We ran DFT (PBEsol) on the (0001) V3Ru2Fe2 surface (space group R-3m) (5.9 Å film) (remark: doubtful) and found that its work function is 4.33 eV.
We ran DFT (PBEsol) on the (001) RhPt2Bi4 surface (space group C2/m) (6.1 Å film) and found that its work function is 3.98 eV.
When the (10-10) surface of HfNi3Ge2 (space group P63/mmc) (3.5 Å film) is calculated with DFT (r2SCAN), the work function is 4.55 eV.
When the (10-11) surface of CeAl2Ge2 (space group P-3m1) (9.7 Å film) is calculated with DFT (PBEsol), the work function is 3.69 eV.
When the (110) Co3Al surface (space group Fm-3m) (7.9 Å film) is calculated with DFT (r2SCAN), the work function is 4.96 eV.
We ran DFT (LDA) on the (100) CaBe2Ge2-type SrPd2Sb2 surface (13.9 Å film) and found that its work function is 4.28 eV.
When the (100) surface of Rh3Pt7 (space group C2/m) (13.7 Å film) is calculated with r2SCAN+SOC, the work function is 4.86 eV.
We ran SOGGA on the (100) surface of La3Co (space group Pnma) (3.5 Å film) and found that its work function is 2.62 eV.
We ran r2SCAN+rVV10 on the (11-20) NiCu5 surface (space group P-3m1) (3.8 Å film) and found that its work function is 4.50 eV.
We ran r2SCAN+SOC on the (001) Ta3W4 surface (space group I4/mmm) (11.3 Å film) and found that its work function is 4.11 eV.
We ran hybrid DFT (HSE06) on the (110) Ti2Al3 surface (space group P4/m) (4.4 Å film) and found that its work function is 3.73 eV.
When the (10-10) Mg4Pd2Ag3 surface (space group P-3m1) (11.7 Å film) is calculated with AM05, the work function is 3.59 eV.
When the (100) Hf2IrSi2 surface (space group P4/mbm) (6.2 Å film) is calculated with DFT (r2SCAN), the work function is 4.14 eV.
We ran DFT (PBEsol) on the (10-10) La3Rh2AgIn3 surface (space group P-62m) (13.1 Å film) and found that its work function is 2.78 eV.
We ran PBEsol+D3 on a neutral Se antisite on the Cu site in a sheet of CuBiSeTe (32-atom cell) (remark: doubtful) and found that its work function is 4.78 eV.
When the (11-20) surface of BaCaIrGa (space group R3m) (4.3 Å film) is calculated with DFT (PBEsol), the work function is 2.60 eV.
When the (100) surface of AgCu3 (space group P4/nmm) (8.2 Å film) is calculated with DFT (r2SCAN), the work function is 4.36 eV.
We ran DFT (PBEsol) on the (100) surface of CoNi4 (space group C2/m) (10.6 Å film) and found that its work function is 4.90 eV.
We ran hybrid DFT (HSE06) on the (100) Fe2PdAl2B2 surface (space group Cmmm) (4.3 Å film) and found that its work function is 4.42 eV.
We ran HSE12 on the (100) surface of Ti6CN2O3 (space group C2/m) (19.1 Å film) and found that its work function is 2.00 eV.
When the (11-20) SrLaPd2As2 surface (space group P-3m1) (8.6 Å film) is calculated with hybrid DFT (HSE06), the work function is 4.03 eV.
We ran DFT (r2SCAN) on the (100) surface of HfZrCN (space group I-4m2) (4.6 Å film) and found that its work function is 2.41 eV.
We ran r2SCAN+SOC on Sb replacing Sn in a sheet of ordered Sn0.5Ge0.5Se2 (25% Sb) and found that its work function is 5.51 eV.
When the (100) Pt2Pd8Bi surface (space group C2/m) (6.9 Å film) is calculated with DFT (LDA), the work function is 5.47 eV.